Q: What does PET-OMAD-S (machine-learned potential) give for tetragonal GeRu5Si4 (space group P4/mmm) (remark: without LO-TO splitting)?
A: The highest Γ-point phonon frequency is 454 cm-1.